Computed values

* Tm6Ni2Sn (Immm): PBEsol (remark: 4f moments left out) net spin moment 0.00 μB per atom